r2SCAN+rVV10 run on otherwise Cl-covered Si(001)-2×1, reaction SiH2Cl2(g) → SiHCl2* + H* (dissociative adsorption) at the two atoms of one dimer (bare Si and bare Si), 2.36 nm² cell finished: R(Si-Si) in the transition-state geometry, new bond = 2.82 angstrom, R(H-Si) in the transition-state geometry, new bond = 1.61 angstrom, transition-state interatomic distance of the Si–H bond broken in the reaction = 1.70 angstrom, lower bound on the imaginary vibrational wavenumber of the transition state = 86 cm-1